SevenNet-0+D3(BJ) (machine-learned potential) gives Bi2Te2Se (space group R-3m, No. 166) (ε_biax = -3% in the (0001) plane) a strain energy per atom of 9.334 meV/atom and a mean in-plane normal stress in the tension-positive convention of -1.589 GPa.
PET-MAD-S 1.6 (machine-learned potential) predicts that CoPd3Si4 (space group Pm, No. 6) (ε_biax = +1.2% in the (001) plane) has a strain energy per atom of 3.026 meV/atom and a mean in-plane normal stress in the tension-positive convention of 2.867 GPa.